Q: What does r²SCAN give for wurtzite zinc monoxide ([1-100] axis strained uniaxially by +0.5%)?
A: The average transverse strain is -0.185 %.

Task: estimate the PET-OMAD-S (machine-learned potential) result for WB2 in R-3m.
Answer: Voigt–Reuss–Hill shear modulus 211.3 GPa, VRH Young's modulus 513.0 GPa, elastic stiffness coefficient c11 502.3 GPa, elastic stiffness coefficient c12 158.8 GPa, elastic stiffness coefficient c13 155.0 GPa and elastic stiffness coefficient c33 801.6 GPa